Simulation summary

monoclinic zirconia in P21/c, Cl–C complex (ClO–CO), charge -1, on the O site with 4 Zr at 2.15 to 2.27 Å and the O site with 3 Zr at 2.05 to 2.16 Å, atom: Cl with 4 Zr at 2.43 to 2.93 Å, 7 O at 2.60 to 3.05 Å and 1 C at 2.82 Å, part of the defect by HSE06 ΔSCF on r²SCAN geometries (remark: such values missed their lab check, which had only other elements) -> Cl 2p binding energy minus that of chlorine substituting for oxygen in charge state +1 -0.72 eV
otherwise clean mixed-dimer GaP(001)-(2×4) surface, reaction H2(g) + CH3* → H* + CH4(g) (exchange with a surface group; the molecule's H atom bonds to the surface group's C atom, and the rest of the molecule stays on the surface) at a surface Ga atom, H on an adjacent P, 2.36 nm² surface cell by HSE06-D3(BJ)//r²SCAN+rVV10 (remark: not checked against measurements) -> adsorption energy before reaction (negative if bound) -0.08 eV, reaction energy with both reactants and products at infinite separation -0.41 eV, reaction energy to the adsorbed product state, referenced to the separated reactants, before desorption -0.56 eV, product desorption energy 0.15 eV
Si(110), with one H on each top Si atom, reaction PCl3 → PCl2* + Cl* (opening one of the surface's Si-Si bonds), 1.25 nm² cell, gas at 10 Pa by transition-state theory on optB88-vdW//r²SCAN+rVV10 (remark: r2SCAN+rVV10 missed its lab check on sticking probabilities; with estimated vibrations) -> log10 of the rate constant from the adsorbed state in s⁻¹ at 250 °C -7.9
loss of F⁺ from gas-phase SiF3Br⁺ leaving neutral SiF2Br by ωB97M-V//ωB97X-D3(BJ) (remark: not checked against measurements) -> dissociation energy at 0 K 12.80 eV
amorphous multicomponent oxide with In, Ga and Zn cations in a mole ratio of 1:1:4, O atom (of a hydroxyl; neighbours In at 2.27 Å (which has 6 O), In at 2.32 Å (6 O), In at 2.44 Å (5 O); H at 1.004 Å; 1.0 Å from the defect) at interstitial H (charge -1; as a hydroxyl; nearest metals Ga at 2.5 Å, In at 2.5 Å, In at 2.6 Å, In at 2.7 Å and Zn at 2.8 Å) by DFT-r2SCAN (remark: not checked against measurements; a learned potential made the glass; it may ionize in a larger cell; metals trap two of the electrons, and in HSE06 such forms are almost never as stable as charge +1; includes a lasting rearrangement of the glass; without the cell's charged background, about 0.2 eV higher per unit of positive charge; with the core hole its sign may differ) -> initial-state O 1s binding energy relative to the average for oxygen in the defect-free film 0.30 eV, O 1s binding energy shift in the initial-state approximation, relative to the same atom without the defect 0.77 eV
pre-reaction complex of the gas-phase protolysis TiI4 + (CH3)3CNH2 → Ti((CH3)3CNH)I3 + HI, S = 0 by r²SCAN-D4//ωB97X-D3(BJ) (remark: not checked against measurements) -> enthalpy change from the free reactants at 298 K -40.6 kJ mol⁻¹
the gas-phase dissociative ionization e⁻ + CoFCl2 → CoCl2 + F⁺ + 2 e⁻ by B2GP-PLYP-D3(BJ)//ωB97X-D3(BJ) (remark: not checked against measurements) -> thermochemical threshold Eth(0 K) 19.99 eV
gaseous TaCl3I, name: trichloroiodotantalum by ωB97M-V//ωB97X-D3(BJ) -> Ta(5d) character of the hole left by vertical ionisation 65 %, Cl(3p) character of the hole left by vertical ionisation 18 %, I(5p) character of the hole left by vertical ionisation 10 %, hole-orbital weight outside the occupied free-atom shells (vertical ionization) 6 %, root-mean-square (RMS) radius of the orbital from which the electron is removed in vertical ionization 1.8 Å
gas-phase reaction GaBr3(NCMe) → GaBr3 + MeCN, NCMe: acetonitrile by ωB97M-V//PBE0-D3(BJ) (remark: this method missed its lab check) -> bond dissociation enthalpy at 298 K 76.4 kJ mol⁻¹, ΔGr at 298 K and 1 bar 35 kJ mol⁻¹, ΔGr at 500 K and 1 bar 4 kJ mol⁻¹, ΔGr at 700 K and 1 bar -26 kJ mol⁻¹
ditantalum nitride in P-31m, H bound to the N vacancy, lowest in energy of the symmetry-distinct N sites by PBEsol on rescaled r²SCAN geometries (remark: not checked against measurements) -> log₁₀ cv for 50% H trapping at 100 °C (cv in vacancies per host atom) -9.2, log₁₀ cv for 50% H trapping at 400 °C (cv in vacancies per host atom) -5.3, log₁₀ cv for 50% H trapping at 800 °C (cv in vacancies per host atom) -3.4
zinc-blende SiGe in F-43m, Ru atom occupying a Si lattice site (RuSi), atomically ordered alloy, global-minimum geometry for each charge state q by DFT-HSE06 (remark: the same atoms are lower as another defect; not checked against measurements) -> formation energy change ΔE_form at the VBM for defect charge -1 and a +1.5% hydrostatic change in cell volume 2 meV, ΔE_form (-1% strain, uniaxial stress ∥ [110], q = -1, EF at VBM, most stable orientation) -97 meV, ΔE_form (+1% strain, uniaxial stress ∥ [110], q = -1, EF at VBM, most stable orientation) -101 meV
gas-phase reaction ZrCp2(NEtMe)2 → ZrCp2(NEtMe) + NEtMe by r²SCAN-D4//PBE0-D3(BJ) (remark: not checked against measurements) -> bond dissociation enthalpy at 298 K 268.2 kJ mol⁻¹